Computed values

formula  symmetry  functional  D(E_F) with spin-orbit interaction [per eV per atom]  cohesive energy including spin-orbit coupling [eV per atom]
V6PtSi  Pm-3  r2SCAN  1.31  5.19